First-principles data

near-interface trivalent silicon (two Si back bonds, one O back bond), SiO₂ on Si(001), 1.2 Å into the Si from interface 1, total charge 0, reaction: Si• + NH3 → Si-NH2 + H by DFT-r2SCAN (remark: one path at one site in one model; the bonds that change differ from those named; the released atom ends up bonded, not free; only one step of a longer route, starting from an intermediate; not checked against measurements) => saddle-point energy relative to the neutral dangling bond and NH₃ at infinite separation 0.06 eV
near-interface trivalent silicon (two Si back bonds, one O back bond), HfO₂ on Si(001), 0.4 Å into the Si from interface 1, the upper (001) face of Si against HfO2, total charge 0, reaction: Si• + NH3 → Si-NH2 + H by RPBE (remark: one path at one site in one model; the bonds that change differ from those named; the released atom ends up bonded, not free; not checked against measurements) => saddle-point energy relative to the neutral dangling bond and NH₃ at infinite separation 1.36 eV